First-principles data

When an isolated sheet of SnSb₂Te₄ (R3̄m) (2-layer stack) is calculated with rev-vdW-DF2, the VBM depth below vacuum is 4.86 eV.
When La₄Te₃SO₄ (Cm) is calculated with PBE, the mean atomic volume is 22.9 Å³ per atom.
We ran PBE on the Sr-Ca-Mg compound Sr₃CaMg₈ (P3m1) (remark: doubtful) and found that its DOS within ~0.4 eV of EF is 0.753 states/eV per atom.
When WNbO₄ (tungsten niobium oxide) (Cmmm) is calculated with PBE (remark: doubtful: it includes the strain energy of another functional's geometry), the ΔEf is -2.16 eV per atom.
We ran PBEsol on the (11-20) surface of TaPbSe2 (P-6m2) (5.1 Å film) and found that its DOS within ~0.2 eV of EF is 0.570 states/eV per atom.
We ran PBEsol on a neutral vacant C site in Ti₂CO (R3̄m) (28 atoms per supercell, pure elements as reference) and found that its defect formation enthalpy ΔHf is 2.45 eV.
When a (0001)-oriented surface of Fe-Ni compound Fe₃Ni₂ (R3̄m) (8.2 Å thin film) is calculated with MACE-MPA-0 (machine-learned potential), the E_surf is 2.56 J/m2.
We ran rSCAN on an isolated sheet of germanium carbide (P6₃/mmc) (1-layer) and found that its VBM depth below vacuum is 5.07 eV.